Calculated properties

Crystal, Symmetry, System, Theory, Highest filled 4f level in r2SCAN+U [eV]
orthorhombic AgSe₂Tm, P2₁2₁2₁, "U: 5, valence: 3", "r2SCAN+U, with Tm³⁺ and U = 5 eV", -5.6